{"compound": "Li₁₃Zn₁₁N₁₂(212)", "space_group": "P1", "method": "r2SCAN meta-GGA", "surface energy [J/m2]": 0.87}
{"compound": "Cs₄Mg₃Cd₃Te₈(001)", "space_group": "I222", "method": "r²SCAN+rVV10", "surface energy [J/m2]": 0.34}
{"compound": "Sr₃SiO₅ (tristrontium silicate)", "space_group": "P4/ncc", "system": "(111)-oriented surface", "method": "r²SCAN+rVV10", "surface energy [J/m2]": 1.29}
{"compound": "K₃La₂Cd₄As₃Se₄(011̄3)", "space_group": "P3̄m1", "method": "r2SCAN meta-GGA", "surface energy [J/m2]": 0.41}
{"compound": "MoAlSi", "space_group": "C2", "system": "(110) surface", "method": "r2SCAN meta-GGA", "surface energy [J/m2]": 2.13}
{"compound": "Ca₇CuZn₈O₁₆(100)", "space_group": "P2₁", "method": "r2SCAN meta-GGA", "surface energy [J/m2]": 1.31}
{"compound": "Ta11O2", "space_group": "P1", "system": "(-311) surface", "method": "r2SCAN meta-GGA", "surface energy [J/m2]": 2.30}
{"compound": "MgBeSe₂(110)", "space_group": "Pna2₁", "method": "r2SCAN meta-GGA", "surface energy [J/m2]": 0.43}
{"compound": "ordered In₀.₂₅Ga₀.₇₅Te(0001)", "space_group": "P3", "method": "r²SCAN+rVV10", "surface energy [J/m2]": 0.09}
{"compound": "NdAgCl₄(201)", "space_group": "P4/nbm", "method": "r²SCAN+rVV10", "surface energy [J/m2]": 0.43}
{"compound": "La2Ir", "space_group": "Pnma", "system": "(102) surface", "method": "r2SCAN meta-GGA", "surface energy [J/m2]": 0.59}
{"compound": "Ca6IrGa2", "space_group": "P-62m", "system": "(0001) surface", "method": "r2SCAN meta-GGA", "surface energy [J/m2]": 0.68}
{"compound": "Mg₃Al₁₄O₂₄(101̄0)", "space_group": "P3̄m1", "method": "r2SCAN meta-GGA", "surface energy [J/m2]": 1.51}
{"compound": "NaLiNb₂Te₄(0001)", "space_group": "P3̄m1", "method": "r²SCAN+rVV10", "remark": "may be polar", "surface energy [J/m2]": 0.87}
{"compound": "Sc₇Ga(AsO₄)₈(100)", "space_group": "P4̄m2", "method": "r2SCAN meta-GGA", "surface energy [J/m2]": 0.66}
{"compound": "Ca3HfSnO7", "space_group": "Pmc21", "system": "(010) surface", "method": "r2SCAN meta-GGA", "surface energy [J/m2]": 1.26}